Calculated properties

We ran DFT-PBEsol on RbKPtTe₂ (#44) and found that its shear modulus (Hill average) is 10.12 GPa, its Young's modulus (Hill average) is 26.71 GPa, its Poisson's ratio (Hill average) is 0.319, its longitudinal speed of sound in a polycrystal is 2.567 km/s, its transverse speed of sound in a polycrystal is 1.323 km/s and its elastic Debye temperature is 137.5 K.
When the (010) surface of La2AgF8 (C2/m) (16.9 Å film) is calculated with HISS (remark: doubtful: it includes the strain energy of another functional's geometry), the surface energy is 0.4 J/m2.
We ran hybrid DFT (HSE06) on CuIn (#87) and found that its density of states within about 0.2 eV of the Fermi level is 0.302 states/eV per atom.
We ran hybrid DFT (HSE06) on Nb5CrMn4 (P4/mmm) and found that its net magnetic moment is 0.1 μB/atom.